Computed values

PET-MAD-S 1.6 (machine-learned potential) gives rhombohedral RaB2H6 (R3m) a stiffness matrix element C44 of 10.44 GPa, a Poisson's ratio from the Hill-averaged bulk and shear moduli of 0.350, a polycrystalline longitudinal sound velocity of 2.948 km/s, a transverse acoustic velocity v_T in polycrystalline form of 1.417 km/s and a Debye temperature from elastic constants of 203.5 K. SevenNet-0 (machine-learned potential) predicts that tetragonal VTi3C2N2 (P4/mmm) has a stiffness matrix element C44 of 116.7 GPa, a Poisson's ratio from the Hill-averaged bulk and shear moduli of 0.289, a polycrystalline longitudinal sound velocity of 9.629 km/s, a transverse acoustic velocity v_T in polycrystalline form of 5.243 km/s and a Debye temperature from elastic constants of 819.3 K. PET-OMat-S (machine-learned potential) gives trigonal NiCuP2 (P-3m1) a stiffness matrix element C44 of 21.76 GPa, a Poisson's ratio from the Hill-averaged bulk and shear moduli of 0.375, a polycrystalline longitudinal sound velocity of 5.493 km/s, a transverse acoustic velocity v_T in polycrystalline form of 2.454 km/s and a Debye temperature from elastic constants of 346.0 K. PET-MAD-S 1.6+D3(BJ) (machine-learned potential) predicts that rhombohedral Sc4In2AlN7 (R3m) has a stiffness matrix element C44 of 126.5 GPa, a Poisson's ratio from the Hill-averaged bulk and shear moduli of 0.231, a polycrystalline longitudinal sound velocity of 8.357 km/s, a transverse acoustic velocity v_T in polycrystalline form of 4.945 km/s and a Debye temperature from elastic constants of 731.6 K. MACE-MPA-0 (machine-learned potential) gives LaGa3Al (I4mm) a stiffness matrix element C44 of 36.37 GPa, a Poisson's ratio from the Hill-averaged bulk and shear moduli of 0.341, a polycrystalline longitudinal sound velocity of 3.897 km/s, a transverse acoustic velocity v_T in polycrystalline form of 1.913 km/s and a Debye temperature from elastic constants of 232.9 K. PET-OMat-S (machine-learned potential) predicts that tetragonal HfIr2Cu (I4/mmm) has a stiffness matrix element C44 of 94.45 GPa, a Poisson's ratio from the Hill-averaged bulk and shear moduli of 0.356, a polycrystalline longitudinal sound velocity of 4.201 km/s, a transverse acoustic velocity v_T in polycrystalline form of 1.988 km/s and a Debye temperature from elastic constants of 268.2 K. PBEsol gives Na2TiF6 (P-31m) a stiffness matrix element C44 of 31.23 GPa, a max. Γ phonon freq. (computed cell) of 589.9 cm⁻¹, a Poisson's ratio from the Hill-averaged bulk and shear moduli of 0.268, a polycrystalline longitudinal sound velocity of 5.097 km/s, a transverse acoustic velocity v_T in polycrystalline form of 2.870 km/s and a Debye temperature from elastic constants of 404.4 K. SevenNet-0+D3(BJ) (machine-learned potential) gives trigonal SiSbH (P3m1) a stiffness matrix element C44 of 6.58 GPa and a Poisson's ratio from the Hill-averaged bulk and shear moduli of 0.341. SevenNet-l3i5 (machine-learned potential) gives Mg2AsSbO6 (R-3) a stiffness matrix element C44 of 42.45 GPa, a Poisson's ratio from the Hill-averaged bulk and shear moduli of 0.288, a polycrystalline longitudinal sound velocity of 6.537 km/s, a transverse acoustic velocity v_T in polycrystalline form of 3.567 km/s and a Debye temperature from elastic constants of 514.2 K. PET-OMat-S (machine-learned potential) predicts that tetragonal Zr2AuAg (P4/mmm) has a stiffness matrix element C44 of 66.71 GPa, a Poisson's ratio from the Hill-averaged bulk and shear moduli of 0.407, a polycrystalline longitudinal sound velocity of 3.672 km/s, a transverse acoustic velocity v_T in polycrystalline form of 1.451 km/s and a Debye temperature from elastic constants of 181.1 K. PET-OMat-S (machine-learned potential) predicts that tetragonal SrMgMnPt2 (I-4m2) (remark: not the ground state) has a stiffness matrix element C44 of 33.44 GPa, a Poisson's ratio from the Hill-averaged bulk and shear moduli of 0.330, a polycrystalline longitudinal sound velocity of 3.687 km/s, a transverse acoustic velocity v_T in polycrystalline form of 1.859 km/s and a Debye temperature from elastic constants of 224.6 K. MACE-MPA-0 (machine-learned potential) predicts that NaBZrO4 (I-4) has a stiffness matrix element C44 of 11.69 GPa, a Poisson's ratio from the Hill-averaged bulk and shear moduli of 0.301, a polycrystalline longitudinal sound velocity of 4.928 km/s, a transverse acoustic velocity v_T in polycrystalline form of 2.629 km/s and a Debye temperature from elastic constants of 359.9 K. PET-OMat-S (machine-learned potential) predicts that tetragonal Fe6ZnSi (P4/mmm) has a stiffness matrix element C44 of 131.2 GPa, a Poisson's ratio from the Hill-averaged bulk and shear moduli of 0.333, a polycrystalline longitudinal sound velocity of 5.101 km/s, a transverse acoustic velocity v_T in polycrystalline form of 2.552 km/s and a Debye temperature from elastic constants of 378.5 K. PET-OMAD-S (machine-learned potential) predicts that chalcopyrite CdSiP2 has a stiffness matrix element C44 of 49.70 GPa, a max. Γ phonon freq. (computed cell) of 472.0 cm⁻¹, a Poisson's ratio from the Hill-averaged bulk and shear moduli of 0.299, a polycrystalline longitudinal sound velocity of 5.728 km/s, a transverse acoustic velocity v_T in polycrystalline form of 3.069 km/s and a Debye temperature from elastic constants of 370.4 K. Measurements on it find a Debye temperature of 282 K (chalcopyrite). EAM (force field) gives tetragonal Al2AgCu5 (P4/mmm) a stiffness matrix element C44 of 48.49 GPa, a Poisson's ratio from the Hill-averaged bulk and shear moduli of 0.384, a polycrystalline longitudinal sound velocity of 4.540 km/s, a transverse acoustic velocity v_T in polycrystalline form of 1.968 km/s and a Debye temperature from elastic constants of 274.3 K. PBEsol predicts that cubic SrLaAuGa (F-43m) has a stiffness matrix element C44 of 29.31 GPa, a Poisson's ratio from the Hill-averaged bulk and shear moduli of 0.317, a polycrystalline longitudinal sound velocity of 3.292 km/s, a transverse acoustic velocity v_T in polycrystalline form of 1.705 km/s and a Debye temperature from elastic constants of 191.0 K. MACE-MPA-0 (machine-learned potential) gives hexagonal Ru5Cu (P-6m2) a stiffness matrix element C44 of 115.8 GPa, a Poisson's ratio from the Hill-averaged bulk and shear moduli of 0.276, a polycrystalline longitudinal sound velocity of 6.422 km/s, a transverse acoustic velocity v_T in polycrystalline form of 3.574 km/s and a Debye temperature from elastic constants of 495.3 K. MACE-MPA-0 (machine-learned potential) predicts that CaSb2SnO6 (R3) has a stiffness matrix element C44 of 10.67 GPa, a Poisson's ratio from the Hill-averaged bulk and shear moduli of 0.304, a polycrystalline longitudinal sound velocity of 3.703 km/s, a transverse acoustic velocity v_T in polycrystalline form of 1.964 km/s and a Debye temperature from elastic constants of 254.8 K. MACE-MPA-0 (machine-learned potential) predicts that hexagonal Mn5Rh (P-62m) has a stiffness matrix element C44 of 48.58 GPa, a Poisson's ratio from the Hill-averaged bulk and shear moduli of 0.261, a polycrystalline longitudinal sound velocity of 4.979 km/s, a transverse acoustic velocity v_T in polycrystalline form of 2.830 km/s and a Debye temperature from elastic constants of 413.6 K. rVV10 predicts that rhombohedral SnGeSb2Te5 (R3m) has a stiffness matrix element C44 of 10.79 GPa and a Poisson's ratio from the Hill-averaged bulk and shear moduli of 0.312. HSE06 gives rhombohedral Bi2AsS (R-3m) a stiffness matrix element C44 of 29.17 GPa. SevenNet-l3i5 (machine-learned potential) gives trigonal Ta2Mo3C2N3 (P3m1) a stiffness matrix element C44 of 108.6 GPa, a Poisson's ratio from the Hill-averaged bulk and shear moduli of 0.317, a polycrystalline longitudinal sound velocity of 6.349 km/s, a transverse acoustic velocity v_T in polycrystalline form of 3.290 km/s and a Debye temperature from elastic constants of 499.0 K. PET-MAD-S 1.6 (machine-learned potential) gives tetragonal BaMg4Pb2Si (P4/mmm) a stiffness matrix element C44 of 29.44 GPa, a Poisson's ratio from the Hill-averaged bulk and shear moduli of 0.202, a polycrystalline longitudinal sound velocity of 3.937 km/s, a transverse acoustic velocity v_T in polycrystalline form of 2.405 km/s and a Debye temperature from elastic constants of 263.1 K. HISS predicts that trigonal AgIrS2 (P-3m1) has a stiffness matrix element C44 of -2.04 GPa.